Computed values

r2SCAN meta-GGA predicts that Li₂ZnS₂ (space group P3m1, No. 156) has a mean Bader charge (Li) of 0.89 e, a mean Bader charge (Zn) of 0.90 e and a mean Bader charge (S) of -1.34 e.